DFT results

compound	case	theory	remark	result
gaseous ClCO⁺	singlet, cation of: chloroformyl radical	ωB97X-D3(BJ)	-	r(C-O) 1.118 Å; r(C-Cl) 1.566 Å; angle subtended at C by Cl and O 180 degrees
gaseous HNCO⁺	doublet, cation of: isocyanic acid	ωB97X-D3(BJ)	-	r(C-O) 1.131 Å; r(C-N) 1.274 Å; r(N-H) 1.033 Å
gaseous HNCO⁻	doublet, anion of: isocyanic acid	ωB97X-D3(BJ)	the ion is at best metastable	r(C-O) 1.225 Å; r(C-N) 1.303 Å; r(N-H) 1.014 Å